Computed values

Q: What does r2SCAN give for Hf2N4VZr (space group P-6m2)?
A: The density of states within about 0.2 eV of the Fermi level is 0.533 states/eV per atom.

Task: estimate the r2SCAN result for GeInNaO4 (space group I-4).
Answer: lowest optical phonon at the zone centre (negative if imaginary) 142.4 cm⁻¹

Q: What does r2SCAN give for ordered Ba0.5Sr0.5Al2 (space group F-43m)?
A: The lattice constant a is 8.390 Å, the density is 3.743 g/cm³ and the mean distance to the nearest neighbour is 3.136 Å.

Q: What does PBEsol give for NSc2ZnZr (space group P4/mmm)?
A: The elastic constant C33 is 311.4 GPa, the elastic constant C44 is 83.11 GPa, the Drude plasma energy (mean over directions) is 3.184 eV, the Drude plasma energy (in the basal plane) is 2.729 eV, the Drude plasma energy (along c) is 3.938 eV and the resistivity times mean free path, ρλ (mean over directions) is 20.33 10⁻¹⁶ Ω m².